| formula | symmetry | system | method | remark | [ρ(B) − ρ(0)]/ρ(0) (orbital, B ⊥ J, mean of three axes, Bλ = 100 T nm) [%] | [ρ(B) − ρ(0)]/ρ(0) (orbital, B ⊥ J, mean of three axes, Bλ = 1000 T nm) [%] | three-axis-averaged longitudinal orbital magnetoresistance at Bλ = 100 T·nm [%] | three-axis-averaged longitudinal orbital magnetoresistance at Bλ = 1000 T·nm [%] |
|---|---|---|---|---|---|---|---|---|
| Pt$_{2}$SrAs$_{2}$ | P2$_{1}$/c, no. 14 | r2SCAN-relaxed structure, b < c < a | LAK + Boltzmann transport with a constant mean free path | not checked against measurements | 5.5 | 110 | 3.0 | 38 |
| Chevrel-phase Mo$_{6}$NaSe$_{8}$ | - | r2SCAN-relaxed structure | r²SCAN + Boltzmann transport with a constant mean free path | not checked against measurements | 1.3 | 37 | 0.80 | 20 |
| B20 AlPt | P2$_{1}$3, no. 198 | r2SCAN-relaxed structure | HSE06 + Boltzmann transport with a constant mean free path | not checked against measurements | 1.5 | 73 | 0.37 | 11 |
| Mo$_{2}$BC | Cmcm, no. 63 | crystal structure from r2SCAN, cell edges c, a, b in order of increasing length | r²SCAN with spin–orbit coupling + Boltzmann transport with a constant mean free path | not checked against measurements; the lattice has imaginary phonons at 295 K in one or more functionals | 1.8 | 47 | 0.80 | 13 |
| Sn$_{2}$Au$_{7}$Rb$_{4}$ | R-3m, no. 166 | r2SCAN-relaxed structure | r²SCAN + Boltzmann transport with a constant mean free path | not checked against measurements | 2.0 | 42 | 1.2 | 31 |
| GaPt$_{3}$ | P4/mbm, no. 127 | r2SCAN-relaxed structure | PBEsol + Boltzmann transport with a constant mean free path | not checked against measurements | 2.0 | 51 | 0.99 | 20 |
| Heusler SnNbNi$_{2}$ | - | r2SCAN-relaxed structure | PBEsol + Boltzmann transport with a constant mean free path | not checked against measurements; the lattice has imaginary phonons at 295 K in one or more functionals | 0.25 | 11 | 0.25 | 9.5 |
| Au$_{2}$Sr | Imma, no. 74 | r²SCAN geometry, a < b < c setting | PBEsol + Boltzmann transport with a constant mean free path | not checked against measurements | 2.1 | 48 | 0.98 | 16 |
| Ni2ZrSn | Fm-3m | r2SCAN structure | LAK + Boltzmann transport with a constant mean free path | not checked against measurements | 0.62 | 39 | 0.15 | 2.5 |
| AlNiHf | P-62m, no. 189 | r2SCAN-relaxed structure | r²SCAN + Boltzmann transport with a constant mean free path | not checked against measurements | 1.2 | 41 | 0.48 | 12 |
| Pt$_{5}$SiSb | P4/mmm, no. 123 | r2SCAN-relaxed structure | PBEsol + Boltzmann transport with a constant mean free path | not checked against measurements | 1.2 | 34 | 0.47 | 13 |
| TiPdSi | Pnma | r2SCAN structure, axes b < a < c | r²SCAN + Boltzmann transport with a constant mean free path | not checked against measurements | 4.4 | 170 | 0.81 | 16 |
| In$_{4}$Ni$_{2}$Lu$_{5}$ | Pbam, no. 55 | crystal structure from r2SCAN, cell edges c, a, b in order of increasing length | HSE06 + Boltzmann transport with a constant mean free path | not checked against measurements | 3.2 | 63 | 1.3 | 16 |
| Sn$_{13}$Ni$_{4}$Ca$_{7}$ | P4/m, no. 83 | r2SCAN-relaxed structure | LAK + Boltzmann transport with a constant mean free path | not checked against measurements | 4.0 | 88 | 1.9 | 22 |
| Li2In | Cmcm | r2SCAN structure, axes c < a < b | r²SCAN + Boltzmann transport with a constant mean free path | not checked against measurements | 1.8 | 35 | 0.46 | 11 |
| PdLi$_{2}$H$_{2}$ | I4/mmm, no. 139 | r2SCAN-relaxed structure | PBEsol + Boltzmann transport with a constant mean free path | not checked against measurements | 1.0 | 41 | 1.1 | 48 |
| In$_{3}$Sr | P6$_{3}$/mmc, no. 194 | r2SCAN-relaxed structure | HSE06 + Boltzmann transport with a constant mean free path | not checked against measurements | 3.4 | 80 | 1.4 | 24 |
| YAuAl | Pnma | r2SCAN structure, axes b < a < c | HSE06 + Boltzmann transport with a constant mean free path | not checked against measurements | 2.2 | 50 | 1.3 | 25 |
| Y3SnC | Pm-3m | r2SCAN structure | r²SCAN with spin–orbit coupling + Boltzmann transport with a constant mean free path | not checked against measurements | 0.42 | 14 | 0.062 | 1.8 |
| Al$_{4}$Zr$_{5}$ | P6$_{3}$/mcm, no. 193 | r2SCAN-relaxed structure | HSE06 + Boltzmann transport with a constant mean free path | not checked against measurements | 3.3 | 55 | 1.5 | 21 |
| La2TeI2 | R-3m | r2SCAN structure | PBEsol + Boltzmann transport with a constant mean free path | not checked against measurements; without dispersion, so weakly bound layers or chains may lie too far apart | 2.5 | 88 | 3.8 | 94 |
| Zr$_{5}$SiSb$_{3}$ | P6$_{3}$/mcm, no. 193 | r2SCAN-relaxed structure | PBEsol + Boltzmann transport with a constant mean free path | not checked against measurements | 4.8 | 87 | 2.6 | 34 |
| HfPtGa | P-62c | r2SCAN structure | r²SCAN with spin–orbit coupling + Boltzmann transport with a constant mean free path | not checked against measurements | 2.5 | 80 | 0.93 | 21 |
| Ir3Ge7-type Mo$_{3}$Sb$_{7}$ | - | r2SCAN-relaxed structure | LAK + Boltzmann transport with a constant mean free path | not checked against measurements | 3.0 | 63 | 1.8 | 27 |